Calculated properties

| crystal | symmetry | case | theory | calculated electronic band gap [eV] |
|---|---|---|---|---|
| orthorhombic dicobalt nitride (Co$_{2}$N) | Pnnm | [010]–[100] shear strain: +3.6% | DFT-r2SCAN | 0.00 |
| monoclinic WTaTi$_{2}$C$_{4}$ | P2/m | - | MS0 | 0.00 |